According to r2SCAN on HSE06 geometries, N_O in theta-Al2O3 in C2/m (charge 0, spin 1/2, on the O site with 3 Al at a mean 1.79 Å, about Cs symmetry, nucleus: Al with 5 O at 1.88 to 2.02 Å and 1 N at 1.91 Å, 1.91 Å from the atom with the most spin) (remark: the isotropic part lacks core polarization) has an isotropic ²⁷Al hyperfine coupling a of -30.8 MHz and an axial ²⁷Al hyperfine coupling b (A∥ = a + 2b) of 0.62 MHz. At the B2GP-PLYP-D3(BJ)//ωB97X-D3(BJ) level, the gas-phase dissociative ionization e⁻ + Al(vinyl) → Al + C2H3⁺ + 2 e⁻ (remark: not checked against measurements) shows a thermochemical threshold energy at 0 K of 11.98 eV. At the rev-vdW-DF2//r2SCAN+rVV10 level, the reaction Zn(acac)* + F* + Sn(acac)2(g) → Zn(acac)2* + SnF(acac)(g) at the added Zn atom (originally bonded to 5 F) on ZnF2(110) carrying one additional ZnF2 formula unit (1.65 nm² surface cell) (remark: not checked against measurements) shows a reaction energy of the ligand's uptake of -0.53 eV. At the rev-vdW-DF2 level, the band of the scissor of SiH2 bonded to Ge and Si (one mode per cell) at the reacting site after the step Si2H6(g) → Si2H5* + H* (at two bonded surface atoms (bare Ge and bare Ge)) on otherwise H-terminated Ge(110) (cell area 1.4 nm²) (remark: the product may have lower forms) shows a harmonic wavenumber of 877 cm-1. At the LAK on r2SCAN geometries level, an O atom (bonded to 3 In; 3.36 Å from the defect) at an O vacancy holding two H (charge +2; as one H on metal and a hydroxyl; the missing O was bonded to 1 In and 3 Zn; nearest metals Zn at 1.9 Å, In at 1.9 Å, Zn at 2.0 Å, Zn at 3.1 Å and Zn at 3.2 Å) in amorphous InGaZnO4 of low density (4.75 g/cm³) (remark: such values missed their lab check; a learned potential made the glass) shows a quadrupole coupling C_Q of ¹⁷O of 5.10 MHz. At the HSE06 on r2SCAN+rVV10 geometries level, titanium-doped Hf0.5Zr0.5O2, monoclinic P21/c polymorph, 6.25% cation-site doping (Hf15Zr15Ti2O64 SQS supercell, one configuration, matched to the polar phase's (001) plane at -2% biaxial strain, own lowest-energy orientation) (remark: not checked against measurements) shows an energy relative to the polar Pca21 film of -58.0 meV per formula unit. According to ωB97M-V//r2SCAN+rVV10, the reaction In(CH3)3(g) + NH2* → NH(In(CH3)2)* + CH4(g) (exchange with a surface group; the two bonds swap partners) at a surface Ga atom on otherwise bare GaN(10-10) (co-adsorbed H on an adjacent N, slab supercell with 1.32 nm² surface area per side) (remark: not checked against measurements; other bonds change too) has a reaction energy (from the separated reactants to the separated products) of -2.34 eV, a reaction energy (from the separated reactants to the adsorbed products, before desorption) of -2.45 eV and a desorption energy of the gaseous product of 0.11 eV. According to HSE06 on r2SCAN+rVV10 geometries, Ce-doped tetragonal HfO2 (P42/nmc) with 6.25% of the cation sites substituted (Hf30Ce2O64 SQS supercell, one configuration, matched to the polar phase's (001) plane at -1% biaxial strain, own lowest-energy orientation) (remark: the same calculation in r2SCAN+rVV10 missed its lab check) has an energy relative to the polar Pca21 film of 62.2 meV per formula unit. According to r2SCAN+rVV10, a short-circuited TiN(111)/ZrO2(001)/TiN(111) capacitor with a polar Pca2_1 film and Ti-terminated electrodes (4 cation planes thick, rock-salt TiN strained to fit the film, abrupt single-domain model, polarization counted from cubic fluorite, polarity named as it started, at the interface that the polarization points away from) (remark: not checked against measurements; the film distorted out of its phase; the film reconstructed here) has an areal density of contacts from the film's O to the electrode's Ti of 22.5 per nm², a shortest length of contacts from the film's O to the electrode's Ti of 2.06 Å, a mean length of contacts from the film's O to the electrode's Ti of 2.16 Å, an areal density of contacts from the film's Zr to the electrode's Ti of 26.3 per nm², a shortest length of contacts from the film's Zr to the electrode's Ti of 2.87 Å and a mean length of contacts from the film's Zr to the electrode's Ti of 3.41 Å. According to transition-state theory on optB88-vdW//r2SCAN+rVV10, tetrakis(dimethylamido)hafnium adsorbed on a full inhibitor layer of benzotriazole (bound by benzotriazole + NH2* → C6H4N3* + NH3; 3.4 per nm²), less one molecule per cell, on amorphous Si3N4 with 4.3×10¹⁴ cm⁻² NH2 and 4.3×10¹⁴ cm⁻² NH (supercell area 1.16 nm², p_gas = 10 Pa) (remark: not checked against measurements; one patch of a glass that a learned potential made; the slab has a lower form; with estimated vibrations) has a log10 of the equilibrium fractional coverage by the intact molecule, ignoring reactions (250 °C) of -2.8. At the DFT-PBEsol level, randomly distributed substitutional Pt on Si sites in PtSi in Pnma (concentration 12% on the silicon sublattice, 6.0 per 100 sites overall) (remark: the perfect host distorts too; a cell changed shape, which a film might not allow) shows a density of 13.5 g/cm³ and a volume change from the perfect crystal with as many sites (uncertain by 0.5 points or more) of 0.5 %. At the rev-vdW-DF2 level, the reaction Hf(N(CH3)2)N* → HfN* + N(CH3)2* on Hf/N-terminated HfN(100) (remark: this method missed its lab check; the program warned about an electronic state) shows an activation barrier from the adsorbed reactant of 0.94 eV. At the PBE0-D3(BJ)/SMD//B3LYP-D4 with no outer waters level, the aqueous conversion of [Zr(C2H5O2)(OH)3(H2O)] (distorted octahedral, singlet, ligand bound by 1 alcohol O and 1 alcohol OH, protonated at coordinated alcohol O) to [Zr(C2H5O2)(OH)3(H2O)2] (octahedral, singlet, ligand bound by 1 alcohol O, protonated at alcohol O) (balanced by liquid water; ligand, in any protonation state: ethylene glycol) (remark: not checked against measurements) shows a standard Gibbs energy change at 25 °C of 13.3 kJ/mol. At the DFT-PBEsol level, randomly distributed H interstitials in TiSi2 in Fddd (defect-to-lattice-site ratio 6.2:100) shows a typical distance from H to the nearest H of 3.10 Å, a typical distance from H to the nearest Ti of 1.82 Å, a typical distance from H to the nearest Si of 1.79 Å, a typical distance from Ti to the nearest Ti of 3.18 Å, a typical distance from Ti to the nearest Si of 2.53 Å and a typical distance from Si to the nearest Si of 2.51 Å. At the RPBE//rev-vdW-DF2 level, the copper (111) surface with adsorbed NH3 (surface cell area 0.9 nm²) shows a mean adsorption energy per adsorbate (negative if bound) (1.1 per nm²) of -0.22 eV, a mean adsorption energy per adsorbate (negative if bound) (2.2 per nm²) of -0.13 eV, a mean adsorption energy per adsorbate (negative if bound) (3.3 per nm²) of -0.06 eV, a mean adsorption energy per adsorbate (negative if bound) (4.4 per nm²) of -0.01 eV and a mean adsorption energy per adsorbate (negative if bound) (6.7 per nm²) of 0.19 eV. Experimentally, NbCl4 (C2/m) has a formation enthalpy of -694.5 kJ/mol (298 K). According to rev-vdW-DF2, NbCl4 in C2/m (remark: not checked against measurements) has a formation energy of -1.47 eV per atom. According to DFT-PBEsol, Si_i in CoSi in P2_13 (remark: not checked against measurements; its lowest form is Si on Co's site plus Co interstitial) has an effective formation energy (stoichiometric crystal at 300 °C) of 6.41 eV and a binding energy (positive if they attract) (Si on Co's site and Co interstitial) of 2.13 eV. According to DFT (r2SCAN), F on O's site in amorphous In-Ga-Zn oxide (In:Ga:Zn = 1:2:1) (at an O site originally bonded to Ga at 1.84 Å, Ga at 1.93 Å, In at 2.10 Å, Zn at 2.30 Å, Fermi level at the conduction band minimum, against ½F2 and ½O2) (remark: a learned potential made the glass; not checked against measurements; one site in one model; in a larger cell the conduction band may take its electrons) has a formation energy (charge -1) of 0.44 eV. According to DFT (r2SCAN), bulk InAs (F-43m) in which 3.12% of the indium sites are occupied by carbon (impurity density 5.6×10²⁰ cm⁻³) (periodically repeated neutral impurities, r2SCAN+rVV10 lattice of the pure host) (remark: not checked against measurements) has a mean linear lattice strain if the cell were freed of -0.602 %, a linear lattice strain per dopant density of -10.84 Å³ and a computed change in the band gap from the dopants' lattice strain alone of 0.099 eV. At the LAK on r2SCAN geometries level, an O atom (bonded to 1 Ga and 2 Zn; 1.70 Å from the defect) at interstitial H (charge +1; as a hydroxyl; nearest metals Ga at 2.4 Å, Zn at 2.5 Å, Zn at 2.5 Å, Zn at 2.6 Å and Zn at 2.8 Å) in a-Ga-Zn-O (cation ratio Ga:Zn = 1:2) (remark: such values missed their lab check; a learned potential made the glass; includes a lasting rearrangement of the glass) shows a quadrupole coupling C_Q of ¹⁷O of 3.52 MHz. According to rev-vdW-DF2, the Ru(10-15) surface step *Ru(acac)2 + *O → *Ru(CH3C(O)CHC(CH2)O)(acac) + *OH (acac: acetylacetonate) (remark: the barrier may be too low, as DFT didn't follow the whole path) has a C-H distance in the transition state (breaking bond) of 1.51 Å, a H-O distance in the transition state (forming bond) of 1.15 Å, a magnitude of the transition state's imaginary frequency (rigid slab) of 994 cm-1, a net Bader charge on the adsorbate in the transition state of -1.76 e and a zero-point correction to the forward barrier of -0.15 eV. According to r2SCAN+rVV10 with PBEsol's Born charges and ε∞, the 8-formula-unit perovskite BaTiO3 cell containing 1 Al and 1 Ta in place of Ti atoms (minimum-energy arrangement among those tried, cell and ions relaxed to zero stress, Cm, pseudocubic directions a ≤ b ≤ c, single-domain state, fixed cell, 0 K) (remark: this method missed its lab check; seems to include a switch that may be irreversible; the cell is polar, so this may be a frozen ferroelectric's response) has a permittivity between fields of ±1 MV/cm (along b) of 108, a polarization induced by 1 MV/cm (along b, in the stiffer sense) of 5.01 μC/cm², an energy density stored at 1 MV/cm (along b, in the stiffer sense) of 2.39 J/cm³, a polarization induced by 1 MV/cm (along b, in the softer sense) of 13.85 μC/cm² and an energy density stored at 1 MV/cm (along b, in the softer sense) of 5.47 J/cm³. At the rev-vdW-DF2 level, ring-C5 adsorbed on Ir(111) (ring-C5: a ring of bare carbon atoms) shows a shortest bond from adsorbate C to surface Ir of 2.02 Å and a longest C-C bond length within the adsorbate of 1.60 Å. According to DFT (LDA), perovskite SrTiO3 with 1 Ti vacancy and 2 O vacancies in 8 formula units (lowest arrangement found, stress-free, space group P1, pseudocubic axes a ≤ b ≤ c) (remark: not checked against measurements; the cell is polar, so this may be a frozen ferroelectric's response; omits the quantum motion that keeps real SrTiO3 non-polar; includes local shifts around the defects) has an ionic polarization from formal charges of 12.3 μC/cm². According to ωB97M-V//r2SCAN+rVV10, the reaction In(acac)* + Hacac(g) → In(acac)2* + H* (on O) at a top In atom (originally bonded to 5 O) on bare (111) facet of bixbyite-structured In2O3 (1.78 nm² surface cell) (remark: not checked against measurements; a state may be metastable) has a reaction energy of the ligand's uptake of -1.26 eV. According to DFT (r2SCAN), ZrCuSn in Pnma (r2SCAN-relaxed structure, b < a < c) has a mean Fermi velocity of 4.50 ×10⁵ m/s. According to ωB97M-V//ωB97X-D3(BJ), the gas-phase ion-pair formation e⁻ + Al(EtCp)Me → Al(EtCp)⁺ + CH3⁻ + e⁻ (remark: not checked against measurements) has a thermochemical threshold energy at 0 K of 8.41 eV. According to CCSD(T)//ωB97X-D3(BJ), ion-pair dissociation of gaseous LaBr into La⁺ and Br⁻ by electron impact (remark: not checked against measurements; a ground state's spin is unsure; an atom's spin-orbit lowering may be too small) has a thermochemical threshold energy at 0 K of 6.75 eV. According to RPBE, the (1 1 12)[1-10] symmetrical tilt grain boundary in C11b WSi2 (remark: not checked against measurements) has a grain boundary energy of 2.380 J/m². According to HSE06 (relaxed in HSE06), nitrogen substituting for oxygen in amorphous indium gallium oxide with In:Ga = 2:1 (O site, first coordination shell in the undefected structure: 2 Ga (1.86, 1.94 Å) + 1 In (2.26 Å)) (remark: a learned potential made the glass; not checked against measurements, and a related check on crystals missed; one site in one model) has a transition level below conduction band (+1/0) of 0.07 eV, a transition level below conduction band (0/-1) of 0.97 eV, a transition level above valence band (+1/-1) of 1.93 eV, a transition level above valence band (+1/0) of 2.38 eV and a transition level above valence band (0/-1) of 1.49 eV. According to PBEsol ΔSCF on r2SCAN+rVV10 geometries, a Cl atom (bonded to 3 Mo of the surface) of reacted MoO2Cl2 (split into ClMo (on Mo), 2 × O (on Mo) and Cl (on Mo)) on clean Mo(110) surface (adsorption density 0.89 nm⁻²) (remark: not checked against measurements; other products may be lower) has a core-level Cl 2p3/2 binding-energy shift (relative to Cl bonded to Mo in gaseous MoO2Cl2, after adding the adsorbate-free surface's work function) of -2.42 eV. According to RPBE on r2SCAN geometries, Cu migration by the interstitial mechanism in TiB2 in P6/mmm (remark: not checked against measurements; may not be converged with the cell's size) has a solution energy at the highest saddle (against bulk Cu) of 8.92 eV.